Calculated properties

When tin on the gallium site (SnGa) in GaNO4 (space group I-4) (1 in 4) is calculated with PBE+D3(BJ), the M_tot per cell is 1 μB and the largest local magnetic moment (spin contribution) is 0.312 μB.
We ran r2SCAN on Pb6Zr3Ti3O16Cl2 (space group Cm) (middle pair) and found that its M_tot per cell is 2 μB, its largest local magnetic moment (spin contribution) is 0.641 μB and its pairwise interaction energy ΔE_int (positive = repulsive) is -1.285 eV.
When a neutral missing aluminum atom (VAl) in MgZnAl4O8 (space group F-43m) (28-atom cell) is calculated with PBEsol, the M_tot per cell is 3 μB and the largest local magnetic moment (spin contribution) is 0.391 μB.
We ran PBE+D3(BJ) on tellurium on the iodine site (TeI) in SbSeI (space group Pnma) (1 in 8) and found that its M_tot per cell is 1 μB and its largest local magnetic moment (spin contribution) is 0.310 μB.